Calculated properties

At the DD-r2SCAN level, interstitial W in monoclinic HfO<sub>2</sub> (μ<sub>tot</sub>(q = +6) = 0 μB, μ<sub>tot</sub>(q = +5) = 1 μB) (remark: an unsure charge correction; such values missed their lab check) shows a vertical emission energy for radiative capture of an electron by the defect in charge state +6 of 4.29 eV and a Franck-Condon photoionization energy for electron release from charge +5 of 6.25 eV.

At the HISS level, the Al vacancy in theta-Al<sub>2</sub>O<sub>3</sub> (Al site surrounded by 4 O atoms averaging 1.77 Å away, m<sub>tot</sub>(q = -2) = 1 μB, m<sub>tot</sub>(q = -3) = 0 μB) (remark: an unsure charge correction; such values missed their lab check) shows a vertical emission energy for radiative capture of an electron by the defect in charge state -2 of 3.14 eV, a Franck-Condon photoionization energy for electron release from charge -3 of 6.34 eV, an E<sub>em</sub> for hole capture at q = -3 (vertical, if radiative) of 1.50 eV and a Franck-Condon photoionization energy for hole release from charge -2 of 4.70 eV.

At the r2SCAN meta-GGA level, a C–S defect pair (C<sub>i</sub>–S<sub>C</sub>) in 4H-CSi (space group #186) (quasi-cubic (k) C site, total magnetic moment 1 μB for q = +3 and 0 μB for q = +2, metastable configuration for q = +2) (remark: the pair isn't bound at some charges; such energies were too low in their lab check) shows a vertical emission energy for radiative capture of an electron by the defect in charge state +3 of 1.58 eV and a Franck-Condon photoionization energy for hole release from charge +3 of 1.03 eV.

At the r2SCAN meta-GGA level, an In–Al defect pair (In<sub>Si</sub>–Al<sub>Si</sub>) in diamond cubic Si (space group #227) (μ<sub>tot</sub>(q = 0) = 0 μB, μ<sub>tot</sub>(q = -1) = 1 μB) (remark: such energies were too low in their lab check) shows a vertical emission energy for radiative capture of an electron by the defect in charge state 0 of 0.21 eV, a Franck-Condon photoionization energy for electron release from charge -1 of 0.51 eV, an E<sub>em</sub> for hole capture at q = -1 (vertical, if radiative) of 0.26 eV and a Franck-Condon photoionization energy for hole release from charge 0 of 0.56 eV.

At the HISS level, a Zn–Mg defect pair (Zn<sub>Ga</sub>–Mg<sub>Ga</sub>) in wurtzite GaN (space group #186) (μ<sub>tot</sub>(q = 0) = 2 μB, μ<sub>tot</sub>(q = -1) = 1 μB) (remark: such values missed their lab check) shows a vertical emission energy for radiative capture of an electron by the defect in charge state 0 of 2.82 eV and a Franck-Condon photoionization energy for hole release from charge 0 of 1.23 eV.

According to DD-r2SCAN, a H–Li defect pair (H<sub>i</sub>–Li<sub>Ga</sub>) in beta-Ga<sub>2</sub>O<sub>3</sub> (space group #12) (Ga site surrounded by 4 O atoms averaging 1.84 Å away, m<sub>tot</sub>(q = +1) = 2 μB, m<sub>tot</sub>(q = 0) = 1 μB) (remark: the host also self-traps holes; such values missed their lab check) has an E<sub>em</sub> for hole capture at q = 0 (vertical, if radiative) of 0.54 eV and a Franck-Condon photoionization energy for hole release from charge +1 of 3.30 eV.

According to HSE06 hybrid DFT, an As-for-Al substitution in wurtzite AlN (μ<sub>tot</sub>(q = +2) = 0 μB, μ<sub>tot</sub>(q = +1) = 1 μB) (remark: one charge is never the lowest (negative U); such energies were too low in their lab check) has a vertical emission energy for radiative capture of an electron by the defect in charge state +2 of 0.73 eV, a Franck-Condon photoionization energy for electron release from charge +1 of 3.52 eV, an E<sub>em</sub> for hole capture at q = +1 (vertical, if radiative) of 2.07 eV and a Franck-Condon photoionization energy for hole release from charge +2 of 4.86 eV.

At the DD-r2SCAN level, a Sn–S defect pair (Sn<sub>Si</sub>–S<sub>O</sub>) in alpha-quartz O<sub>2</sub>Si (space group #154) (μ<sub>tot</sub>(q = 0) = 0 μB, μ<sub>tot</sub>(q = -1) = 1 μB) (remark: such values missed their lab check) shows a vertical emission energy for radiative capture of an electron by the defect in charge state 0 of 0.65 eV, a Franck-Condon photoionization energy for electron release from charge -1 of 4.68 eV, an E<sub>em</sub> for hole capture at q = -1 (vertical, if radiative) of 5.90 eV and a Franck-Condon photoionization energy for hole release from charge 0 of 9.93 eV.